DFT results

1. NiCu4Al5 [C2/m]: SevenNet-0 (machine-learned potential) E_form -0.3 eV per atom
2. NiZrGe2 [Pmn21], (100) surface, thickness t = 7.9 Å: DFT (PBEsol) (remark: doubtful: it includes the strain energy of another functional's geometry) surface formation energy 1.5 J/m²
3. TaTiO4 [Cmmm], (010) surface, 6.8 Å film: DFT (PBE) calculated energy band gap 0.0 eV
4. ordered Cd0.5Zn0.5S [R3m], (11-20) surface, thickness t = 7.9 Å: PET-OMAD-S (machine-learned potential) surface formation energy 0.4 J/m²
5. CsCl-type RhY, (110) surface, thickness t = 7.2 Å: DFT (PBEsol) N(E) within ~0.2 eV of E_F 0.644 states/eV per atom
6. SnHfSi2O8 [Cm]: DFT (PBE) mean Si–neighbor distance (6 nearest neighbors) 1.827 Å
7. ordered Sn0.5Si0.5O2 [P-421m], neutral point defect V_O (3-fold site), pure-element reservoirs, 24-atom supercell: MACE-MPA-0 (machine-learned potential) defect formation energy 4.3 eV
8. AlGa2In2P5 [Cm], neutral point defect V_P (next to 1 Al and 3 In), pure-element reservoirs, 30-atom supercell: DFT (PBE) defect formation energy 2.3 eV
9. wurtzite GaAs, (11-20) surface, thickness t = 12.0 Å: PBE+D3(BJ) conduction band minimum below the vacuum level 3.7 eV [experiment: GaAs (F-43m): electron affinity = 4.05 eV]
10. ordered W0.5Mo0.5, film with its surfaces parallel to the (001) planes, slab thickness ca. 9 Å, Miller indices {110} referred to the underlying cubic lattice: DFT (PBE) electron work function 4.7 eV
11. CdZn2Sb2P4 [P-42m]: DFT (PBE) E_form 0.2 eV per atom
12. NiAg3 [Pm-3m], (111) surface, 6.9 Å film: DFT (PBE) calculated energy band gap 0.0 eV
13. anhydrite (CaSO4), (100) surface, thickness t = 10.5 Å: r2SCAN meta-GGA valence band maximum below the vacuum level 7.7 eV
14. ordered InP0.6Sb0.4 [R3m]: PET-OMAD-S (machine-learned potential) V/N 29 Å³ per atom
15. α-quartz GeO2: DFT (PBEsol) calculated energy band gap 3.0 eV [experiment: band gap = 6.6 eV (hexagonal, quartz type)]
16. ordered Hf0.75Zr0.25O2 [P-4m2], neutral point defect V_Zr, 48-site supercell: DFT (PBE) (remark: doubtful) calculated largest eigenvalue gap in the neighborhood of the Fermi level 3.773 eV, calculated electronic gap between occupied and empty levels 0.181 eV